Computed values

p(2×2) asymmetric-dimer reconstruction of clean Ge(100), In atom (in C2H6In; bonded to 2 C, and to 2 Ge of the surface) of the adsorbed product of the step InMe3 → InMe2* + Me*, 0.78 nm⁻² coverage by PBEsol ΔSCF on r2SCAN+rVV10 geometries (remark: its lab check passed, but had no case like this; its calibration, in a metal, may not carry over; the product may have lower forms) -> BE(In 3d5/2) relative to E_vac of the surface prior to adsorption (single-line experimental calibration) 448.56 eV
bare non-crystalline InGaZnO4, surface In atom (bonded to 3 O, and to N of the adsorbate; 1.0 Å below the adsorbate-free surface's top heavy atom) beside the adsorbed product of the step Hf(NMe2)3* → Hf(NMe2)2* + NMe2* (earlier: Hf(NMe2)4 dissociates at its bond to NMe2), 0.86 nm⁻² coverage by HSE06 ΔSCF on r2SCAN+rVV10 geometries (remark: its lab check passed, but had no case like this; one small patch, and a learned potential made the glass; its calibration, in a metal, may not carry over; the product may have lower forms) -> BE(In 3d5/2) relative to E_vac of the surface prior to adsorption (single-line experimental calibration) 450.41 eV
OH-terminated α-quartz SiO2(0001) with 9.7 OH nm⁻² as geminal silanols, In atom (bonded to 3 Cl, and to O of the surface) of intact adsorbed InCl3, 0.70 nm⁻² coverage by HSE06 ΔSCF on r2SCAN+rVV10 geometries (remark: its lab check passed, but had no case like this; its calibration, in a metal, may not carry over) -> BE(In 3d5/2) relative to E_vac of the surface prior to adsorption (single-line experimental calibration) 451.71 eV
bare Co(0001), In atom (bonded to 3 Co of the surface) of reacted InCl3 (split into In (on Co) and 3 × Cl (on Co)), coverage 1.19 per nm² by r2SCAN ΔSCF on r2SCAN+rVV10 geometries (remark: its lab check passed, but had no case like this; its calibration, in a metal, may not carry over; other products may be lower) -> In 3d5/2 binding energy (referenced to the Fermi level, calibrated to one measured line) 443.89 eV